First-principles data

## isolated neutral Ar–Ti diatomic system, state: lowest found, energy reference: free atoms
scalar-relativistic MP2 results
remark: not checked against measurements
interaction energy (1.2 Å apart): 39.64 eV
interaction energy (1.3 Å apart): 27.43 eV
interaction energy (1.4 Å apart): 19.00 eV
interaction energy (1.5 Å apart): 13.34 eV
interaction energy (1.6 Å apart): 9.352 eV
interaction energy (1.8 Å apart): 4.515 eV

## a-SiO2 with a surface OH coverage of 4.1 per nm², MoO2Cl2 adsorbed on a full inhibitor layer of pinacolborane (bound by HBpin + H* → BC6H12O2* + H2; 2.8 per nm²), simulation cell cross-section 1.45 nm²
rev-vdW-DF2//r2SCAN+rVV10 results
remark: not checked against measurements; one patch of a glass that a learned potential made; the reference layer relaxed to a lower form; the slab has a lower form
molecular adsorption energy (negative if bound): -0.38 eV

## wurtzite GaN (space group P6_3mc, #186), Mo-for-Ga substitution (Mo_Ga), M_tot = 0 μ_B at q = +3, M_tot = 1 μ_B at q = +2
DD-r2SCAN results
remark: such values missed their lab check
emission width at 0 K (electron capture at charge +3): 0.47 eV

## gas-phase reaction InH2(OiPr) → InH(OiPr) + H
a collision-limit estimate on PBE0-D3(BJ) results
remark: not checked against measurements
log10 of an upper bound on the high-pressure rate constant in s⁻¹ (200 °C): -14.1
log10 of an upper bound on the high-pressure rate constant in s⁻¹ (300 °C): -8.8
log10 of an upper bound on the high-pressure rate constant in s⁻¹ (400 °C): -5.0

## amorphous indium gallium zinc oxide with an atomic ratio of In:Ga:Zn = 1:3:6, O atom (bonded to 1 Ga and 2 Zn; 2.67 Å from the defect) at interstitial H (charge -1; as a hydroxyl; nearest metals Zn at 2.4 Å, Zn at 2.5 Å, Zn at 2.6 Å, Ga at 2.6 Å and Zn at 3.0 Å)
HSE06 on r2SCAN geometries results
remark: such values missed their lab check; a learned potential made the glass; metals trap two of the electrons, and in HSE06 such forms are almost never as stable as charge +1; includes a lasting rearrangement of the glass
quadrupole coupling C_Q of ¹⁷O: -4.24 MHz

## free-standing wurtzite (P6_3mc) AlN(0001) slab with 6 cation layers, 2×2 in-plane cell, positive termination decorated with F⁻ and negative termination with H⁺, 4 of each per 33 Å²
r2SCAN+rVV10 results
remark: not checked against measurements
mean bond length of F bound to 2 cations (at the polarization's positive face): 1.95 Å
mean Bader charge of F bound to 2 cations (at the polarization's positive face): -0.90 e
mean bond length of F bound to 3 cations (at the polarization's positive face): 2.08 Å
mean Bader charge of F bound to 3 cations (at the polarization's positive face): -0.91 e
mean bond length of N bound to 4 cations (at the polarization's positive face): 1.93 Å
mean Bader charge of N bound to 4 cations (at the polarization's positive face): -2.26 e

## amorphous In-Ga-Zn oxide (In:Ga:Zn = 2:2:1), Ga atom (neighbours O at 1.85, 1.87, 1.87 and 1.88 Å; nearest metal In at 3.17 Å; 3.57 Å from the defect) at interstitial H (charge +1; as a hydroxyl; nearest metals Ga at 2.3 Å, Ga at 2.3 Å, Zn at 2.4 Å, Zn at 2.5 Å and In at 2.6 Å)
HSE06 ΔSCF on r2SCAN geometries results
remark: not checked against measurements; a learned potential made the glass; includes a lasting rearrangement of the glass; without the cell's charged background, about 0.2 eV higher per unit of positive charge
core-level Ga 2p binding-energy shift (relative to its element's mean in the defect-free film): 0.48 eV

## pristine copper (111) substrate, surface Cu atom (bonded to H and 9 Cu, and to Si of the adsorbate; 0.1 Å above the adsorbate-free surface's top heavy atom; one of 2 alike) beside intact adsorbed SiH4, at a coverage of 1.14/nm²
r2SCAN on r2SCAN+rVV10 geometries results
Bader charge of Cu (ground state): -0.01 e
Bader charge of Cu (with the core hole, counting its charge): 0.50 e